Computed values

1. α-AlF3(01-12) at the hexacoordinated surface site, reaction Al* + 3 F* + 2 Hacnac(g) → Al vacancy + AlF(acnac)2(g) + 2 HF(g) (acnac = 4-iminopent-2-en-2-olate) at a top Al atom (originally bonded to 6 F), 1.92 nm² cell: rev-vdW-DF2//r²SCAN+rVV10 (remark: r2SCAN+rVV10 missed its lab check on which materials etch) overall energy of reaction per atom etched 4.12 eV